Simulation summary

oxygen vacancy near the a-Al<sub>2</sub>O<sub>3</sub>/a-In<sub>3</sub>GaZn<sub>2</sub>O<sub>8</sub> interface, mixed Ga/In/Zn coordination (1/1/2), 6.8 Å inside a-In<sub>3</sub>GaZn<sub>2</sub>O<sub>8</sub> from interface 1 | HSE06 (remark: one site in one model; this method missed its lab check) | isotropic Zn-67 hyperfine coupling of the atom with the most spin (charge state +1): 404.6 MHz
oxygen vacancy near the a-HfO<sub>2</sub>/a-InGaZn<sub>4</sub>O<sub>7</sub> interface, 0.2 Å from interface 1 in a-HfO<sub>2</sub>, coordinated by 2 Hf and 1 Zn | HSE06 (remark: one site in one model; this method missed its lab check) | isotropic Zn-67 hyperfine coupling of the atom with the most spin (charge state +1): 357.5 MHz
V_O with added H near the a-Al<sub>2</sub>O<sub>3</sub>/a-InGaZn<sub>4</sub>O<sub>7</sub> interface, a-InGaZn<sub>4</sub>O<sub>7</sub> side of interface 1, d = 2.2 Å | HSE06 (remark: one site in one model; the passivant doesn't stay bonded at the defect; this method missed its lab check) | isotropic Zn-67 hyperfine coupling of the atom with the most spin (charge state +2): 144.0 MHz